First-principles data

Formula & Symmetry & System & Theory & Remark & Result \\
\hline
KCaP3O9 & #188 & potassium vacancy hopping, ion charge: 1, path: the easiest & r2SCAN on a learned potential's paths & - & migration barrier 0.90 eV \\
Sr2ZnN2 & #139 & Mn_Zn & HSE & - & transition level above valence band (+1/0) 0.68 eV; transition level below conduction band (+1/0) 0.99 eV; transition level above valence band (0/-1) 0.78 eV; transition level below conduction band (0/-1) 0.89 eV \\
LaNbO4 & I41/a & interstitial Nb & HSE & - & transition level above valence band (+5/+4) 2.43 eV; transition level below conduction band (+5/+4) 3.34 eV; transition level above valence band (+4/+3) 2.46 eV; transition level below conduction band (+4/+3) 3.32 eV; transition level above valence band (+3/+2) 3.28 eV; transition level below conduction band (+3/+2) 2.50 eV \\
Nb6Sn5 & Immm & (013) surface, ending in Nb over Nb2Sn6 & r²SCAN & - & work function 4.2 eV \\
(100)-oriented Sr2CeO4 surface & #55 & top layer O, then O and Sr, from the bulk band edges & r²SCAN & - & electron affinity 2.9 eV \\
SrGa2Ge2O8 & P21/c & Ge vacancy, site 4e at 0.44 0.7 0.06 & r2SCAN with HSE06 band edges & further charges may be stable & unpaired electrons (charge +3) 1; unpaired electrons (charge +2) 0.00; unpaired electrons (charge +1) 1; unpaired electrons (charge 0) 0.00; unpaired electrons (charge -2) 0.00; unpaired electrons (charge -4) 0.00 \\
rutile GeO2 & - & diffusion of interstitial hafnium, q=+4 & r²SCAN & In r2SCAN a form with the displaced host atom further from the guest, or the host further rearranged, lies up to 0.7 eV below the lowest compact form & migration barrier (along [0 0 1]) 1.89 eV; upper bound on the migration barrier (in all three dimensions) 1.97 eV \\
(110)-oriented PuSn3 surface & #221 & top layer a half-occupied layer of Sn, then PuSn & r²SCAN & - & work function 4.0 eV \\
Ce3B2N4 & #71 & - & r²SCAN & - & nearest neighbours (B–N) 1.48 Å; nearest neighbours (Ce–N) 2.43 Å \\
AlPS4 & #112 & Mg_Al & r2SCAN+rVV10 with HSE06 band edges & - & zero phonon line (electron capture at charge 0) 2.53 eV; relaxation energy (electron capture at charge 0) 0.66 eV; mean phonon energy (electron capture at charge 0) 37 meV; lower bound on the Huang Rhys factor (electron capture at charge 0) 17.8; classical barrier to nonradiative capture (electron capture at charge 0) 1.32 eV; emission peak if radiative (electron capture at charge 0) 1.87 eV \\
(100)-oriented HoCuS2 surface & #62 & top layer CuS, then Ho, from the bulk band edges & HSE & 4f levels left out & ionization energy 6.8 eV \\
1T-ZrS2 & P-3m1 & S vacancy, in the growth that favours it most & r2SCAN+rVV10 with HSE06 band edges & further charges may be stable & formation energy with Fermi level at valence band top (charge +2) -0.68 eV \\
Bi(HSeO3)(SeO3) & Cc & F on O's site, site 4a at 0.22 0.33 0.62 & DD-RSH-CAM & further charges may be stable & transition level above valence band (+1/-1) 3.58 eV; transition level below conduction band (+1/-1) 2.60 eV \\
(11-1)-oriented YNi2B2 surface & #15 & top layer Y, then Ni & r²SCAN & - & surface energy 1.8 J/m² \\
(001)-oriented La2AgSi2 surface & #12 & top layer Ag, then La & r²SCAN & - & work function 3.2 eV \\
Sr6CaHf(BO3)6 & #148 & Nb_Hf & HSE & - & transition level above valence band (+1/0) 3.24 eV; transition level below conduction band (+1/0) 3.22 eV; transition level above valence band (0/-1) 4.25 eV; transition level below conduction band (0/-1) 2.21 eV; transition level above valence band (-1/-2) 5.17 eV; transition level below conduction band (-1/-2) 1.29 eV \\
Sr7Ir4O19 & P-1 & - & r²SCAN & - & nearest neighbours (Ir–O) 1.86 Å; nearest neighbours (Sr–O) 2.45 Å \\
β-Ge3N4 & #176 & Sb_Ge & r2SCAN with HSE06 band edges & - & unpaired electrons (charge +1) 0.00; unpaired electrons (charge 0) 1; unpaired electrons (charge -1) 0.00 \\
YxCa1−xGe (x = 0.233) & #63 & randomly mixed alloy & r²SCAN & - & volume 24 Å³ per atom \\
Ba3Sb4 & Fdd2 & (100) surface, ending in 2 Sb over 3 Ba, from the bulk band edges & HSE & - & electron affinity 3.0 eV \\
Cu2ZnSiSe1.5S2.5 & #31 & randomly mixed alloy & r²SCAN & - & mixing energy 8.0 meV/atom; interaction parameter 0.069 eV per shared site; density 4.56 g/cm³; volume above Vegard's law -0.1 % \\
Hg0.733Pd0.267Se & F-43m & random alloy & r2SCAN+rVV10 & The cell didn't keep the structure that is given, since its atoms moved up to 1.4 Å from their sites and it was strained by 11%, so its values are those of a distorted form & mean lengths of the given structures bonds (Hg–Se) 2.72 Å; mean lengths of the given structures bonds (Pd–Se) 2.51 Å \\
layered LiNbO2 & - & self-localized electron & r²SCAN & no self-trapped carrier was found & trapping energy 0.00 eV \\
Al2CS & #115 & Vac_S & r2SCAN with HSE06 band edges & further charges may be stable & unpaired electrons (charge +2) 0.00; unpaired electrons (charge +1) 1 \\